DFT results

Y$_{4}$Se$_{3}$O$_{2}$ (space group C2/m) / HSE06 hybrid DFT / density of states within about 0.4 eV of the Fermi level 0.263 states/eV per atom
AgAl (space group P3m1), Au substituting for Ag (site 3 of 3), 16.7% Au / DFT (PBEsol) / density of states within about 0.4 eV of the Fermi level 0.332 states/eV per atom
Cu$_{3}$BiS$_{4}$ (space group I$\bar{4}$2m), neutral H at an interstitial site, 32-site supercell / AM05 / density of states within about 0.4 eV of the Fermi level 0.542 states/eV per atom
BaCaCuAl (space group R3m) / DFT-LDA / density of states within about 0.4 eV of the Fermi level 0.943 states/eV per atom
La6Ge2Te3S (space group P-1) / r2SCAN meta-GGA / density of states within about 0.4 eV of the Fermi level 0.375 states/eV per atom
CaZn (space group Cmcm), neutral H at an interstitial site, 24-site supercell / DFT (PBEsol) / density of states within about 0.4 eV of the Fermi level 0.734 states/eV per atom
Hf$_{6}$Zr$_{2}$N (space group Fm$\bar{3}$m) / TPSS / density of states within about 0.4 eV of the Fermi level 1.068 states/eV per atom
Ir$_{2}$Ni$_{3}$Cu$_{3}$Al$_{8}$ (space group P4mm) / DFT (PBEsol) / density of states within about 0.4 eV of the Fermi level 0.340 states/eV per atom
Zr$_{4}$ZnC$_{2}$Bi (space group P$\bar{6}$m2) / HSE06 hybrid DFT / density of states within about 0.4 eV of the Fermi level 0.439 states/eV per atom
Hf2O (space group Pnnm), N substituting for O, 1 in 8 / DFT (PBEsol) / density of states within about 0.4 eV of the Fermi level 0.404 states/eV per atom
TiPt$_{2}$Al (space group P4/mmm), -1% biaxial strain in the (001) plane / MS-B86bl / density of states within about 0.4 eV of the Fermi level 0.625 states/eV per atom
Ba$_{2}$Ga$_{3}$Al$_{4}$Ge (space group P$\bar{4}$m2), neutral Ga vacancy (4-fold site), 40-site supercell / BEEF-vdW / density of states within about 0.4 eV of the Fermi level 0.303 states/eV per atom
VCr$_{2}$AlB$_{4}$ (space group Pmmm), W substitutional on vanadium, 1/4 substitution / TM / density of states within about 0.4 eV of the Fermi level 0.378 states/eV per atom
Ta3NbW8 (space group P3m1), neutral Nb-on-Ta antisite (next to 8 W), 36-atom cell / mBEEF / density of states within about 0.4 eV of the Fermi level 0.481 states/eV per atom
Y$_{4}$HfN$_{5}$ (space group I4/m), P substitutional on N (next to 2 Hf and 4 Y), 1/15 substitution / r2SCAN+rVV10 / density of states within about 0.4 eV of the Fermi level 0.140 states/eV per atom
Ti2RhPtCu2Al2 (space group P-4m2), Ga substituting for Pt, 1 in 4 / DFT (PBEsol) / density of states within about 0.4 eV of the Fermi level 0.510 states/eV per atom
Zr$_{2}$GaC (space group R3m) / r2SCAN+SOC / density of states within about 0.4 eV of the Fermi level 0.375 states/eV per atom
Zr$_{2}$Ti$_{3}$NbN$_{6}$ (space group P3m1), Bi substitutional on Zr (site 1 of 2), 1/8 substitution / DFT (PBEsol) / density of states within about 0.4 eV of the Fermi level 0.388 states/eV per atom
Sc$_{3}$PtGa$_{5}$ (space group P$\bar{6}$2m), neutral Sc vacancy, 27-site supercell / HSE06 hybrid DFT / density of states within about 0.4 eV of the Fermi level 0.260 states/eV per atom
Ta$_{3}$Sn (space group Pm$\bar{3}$n) / SCAN+rVV10 / density of states within about 0.4 eV of the Fermi level 0.946 states/eV per atom
TaNbW$_{2}$C$_{3}$ (space group R3m), neutral Ta vacancy, 28-site supercell / r2SCAN+SOC / density of states within about 0.4 eV of the Fermi level 0.362 states/eV per atom
Ta$_{2}$PdC (space group R$\bar{3}$m), neutral N at an interstitial site, 28-site supercell / r2SCAN+SOC / density of states within about 0.4 eV of the Fermi level 0.477 states/eV per atom
La$_{6}$BiSb$_{3}$Te$_{2}$ (space group P$\bar{1}$) / DFT-LDA / density of states within about 0.4 eV of the Fermi level 0.352 states/eV per atom
Y2Cu3GaGe4 (space group C222), Ag substituting for Cu (4-fold site), 1 in 9 / r2SCAN meta-GGA / density of states within about 0.4 eV of the Fermi level 0.207 states/eV per atom
Fe$_{2}$IrZn (space group Cmmm), neutral Zn vacancy, 32-site supercell / r2SCAN meta-GGA (remark: doubtful: it relaxed to a cell whose proportions differ from the given one's by over 8%) / density of states within about 0.4 eV of the Fermi level 0.556 states/eV per atom / spin polarisation near the Fermi level -29.71 % / net spin moment of the cell 52.62 μB / largest spin moment on one atom 3.155 μB
Sc3Ir6Al2Ga19 (space group P1), middle pair / r2SCAN+SOC / density of states within about 0.4 eV of the Fermi level 0.390 states/eV per atom
Mo$_{2}$Ir$_{3}$Co$_{3}$ (space group Pm) / DFT (PBEsol) / density of states within about 0.4 eV of the Fermi level 0.829 states/eV per atom / spin polarisation near the Fermi level 3.37 % / largest spin moment on one atom 0.623 μB
Mg$_{7}$Sc (space group Fm$\bar{3}$m) / DFT-LDA / density of states within about 0.4 eV of the Fermi level 0.757 states/eV per atom
Y$_{4}$As$_{3}$Te (space group P6$_{3}$/mmc), Se substitutional on Te, 1/6 substitution / DFT-LDA / density of states within about 0.4 eV of the Fermi level 0.253 states/eV per atom
W$_{2}$Pt$_{4}$Ni$_{3}$ (space group C2/m) / r2SCAN meta-GGA / density of states within about 0.4 eV of the Fermi level 0.520 states/eV per atom
ScTe2 (space group C2/m) / r2SCAN meta-GGA / density of states within about 0.4 eV of the Fermi level 0.335 states/eV per atom
Pd$_{4}$CuIn (space group C2/m), neutral Cu vacancy, 36-site supercell / DFT (PBEsol) / density of states within about 0.4 eV of the Fermi level 0.660 states/eV per atom